{"formula": "wurtzite GaN", "sg": "P63mc", "case": "Mo on Ga's site, charge +1, 2 unpaired electrons", "xc": "DFT (PBEsol)", "remark": "from a small supercell, whose images affect the defect strongly", "distance from Mo to N (the 3 nearest N) [Å]": 1.97, "stretching force constant between Mo and N (the 3 nearest N) [eV/Å²]": 11.9, "distance from Mo to N (the 4th nearest N) [Å]": 2.01, "stretching force constant between Mo and N (the 4th nearest N) [eV/Å²]": 10.2}